Simulation summary

r2SCAN ΔSCF on r2SCAN+rVV10 geometries run on bare RuAl (110) substrate, surface Ru atom (bonded to 6 Al and 4 Ru, and to C of the adsorbate; 0.1 Å above the adsorbate-free surface's top heavy atom; one of 2 alike) beside intact adsorbed RuCp2, coverage 1.00 per nm² (remark: its lab check passed, but had no case like this; at best metastable, as a reacted form is lower) finished: Ru 3d5/2 BE shift from the substrate signal = -0.02 eV, initial-state contribution to the Ru 3d5/2 core-level shift relative to the substrate peak = 0.08 eV, final-state contribution to the Ru 3d5/2 core-level shift relative to the substrate peak = -0.10 eV
PBEsol ΔSCF on r2SCAN+rVV10 geometries run on (110) surface of molybdenum with a 2×1 superstructure of oxygen in threefold hollows at half-monolayer coverage, Ru atom (in C6H8Ru; bonded to 4 C, and to O and 3 Mo of the surface) of reacted (benzene)(1,3-cyclohexadiene)ruthenium (split into C6H8Ru (on Mo and O) and C6H6 (with no bond to the surface)), coverage 0.89 per nm² (remark: not checked against measurements; other products may be lower; less sure for a transition metal in a compound) finished: core-level Ru 3d5/2 binding-energy shift (relative to Ru bonded to 10 C in gaseous Ru(C6H6)(chd), after adding the adsorbate-free surface's work function) = -0.58 eV
RPBE ΔSCF on r2SCAN+rVV10 geometries run on Ru(0001) (clean surface), Ru atom (in C14H16Ru; bonded to 10 C, and to Ru of the surface) of reacted Ru(EtCp)2 (split into C14H16Ru (on Ru) and 2 × H (on Ru)), coverage 0.99 per nm² (remark: not checked against measurements; other products may be lower; less sure for a transition metal in a compound) finished: core-level Ru 3d5/2 binding-energy shift (relative to Ru bonded to 10 C in gaseous Ru(EtCp)2, after adding the adsorbate-free surface's work function) = -0.13 eV